NaAgO2 (C2/c, no. 15) was studied in AM05, where its hole effective mass m_h* harmonically averaged over directions equals 2.500 m_e.

LiInF4 (Cmmm, no. 65) was studied in LDA (remark: doubtful), where its hole effective mass m_h* harmonically averaged over directions equals 1.815 m_e.

Within HSE, Hg2SeS (Cmmm) (remark: doubtful: the gap is so narrow that the bands may be inverted) is found to have a hole effective mass m_h* harmonically averaged over directions of 0.052 m_e.

Within optB88-vdW, AlGaSTe2 (Cc, no. 9) is found to have a hole effective mass m_h* harmonically averaged over directions of 0.492 m_e.

Within r2SCAN+D4, KNa2CaH5 (Immm, no. 71) (remark: doubtful) is found to have a hole effective mass m_h* harmonically averaged over directions of 1.536 m_e.

In5P4Sb (Imm2, no. 44) was studied in LMBJ, where its hole effective mass m_h* harmonically averaged over directions equals 0.353 m_e.

Within vdW-DF2, Rb2Li2OBr2 (I4/mmm) (remark: doubtful) is found to have a hole effective mass m_h* harmonically averaged over directions of 6.115 m_e.

Hf2Ir2BiSb (P-4m2, no. 115) was studied in r²SCAN, where its hole effective mass m_h* harmonically averaged over directions equals 0.174 m_e.

NaAgCdGeSe4 (I-4, no. 82) was studied in WC (remark: doubtful), where its hole effective mass m_h* harmonically averaged over directions equals 0.264 m_e.

K2Cd2STe2 (C2/m, no. 12) was studied in r²SCAN, where its hole effective mass m_h* harmonically averaged over directions equals 0.539 m_e.

Within HSE, InAl7N5AsP2 (Pm, no. 6) is found to have a hole effective mass m_h* harmonically averaged over directions of 0.372 m_e and a ΔE_mix vs. Pm InAl7N5P3 and Pm InAl7N5As3 of -4.565 meV per atom.

Within WC, AgHg2AlS4 (I-42m, no. 121) (remark: doubtful) is found to have a hole effective mass m_h* harmonically averaged over directions of 1.108 m_e.

Ag2InGaO4 (P-3m1, no. 164) was studied in r²SCAN (remark: doubtful), where its hole effective mass m_h* harmonically averaged over directions equals 1.261 m_e.

Within GGA-PBEsol, Cs2TlPO4 (Imm2, no. 44) (remark: doubtful) is found to have a hole effective mass m_h* harmonically averaged over directions of 2.540 m_e.

Sr3Sb2O8 (R-3m, no. 166) was studied in GGA-PBEsol (remark: doubtful), where its hole effective mass m_h* harmonically averaged over directions equals 2.351 m_e.

Ga2Al3N5 (R3m) was studied in TPSS, where its hole effective mass m_h* harmonically averaged over directions equals 0.614 m_e.